Task: estimate the r²SCAN+D4 result for orthorhombic AlSF (Amm2, No. 38).
Answer: theoretical band gap Eg 3.43 eV